First-principles data

At the PBEsol at r2SCAN's lattice level, the Si_Zr-Y_Zr associate in baddeleyite (ZrO2) (charge state -1, C1 symmetry) shows an average Si–O bond length over 4 bonds to the defect Si of 1.669 Å.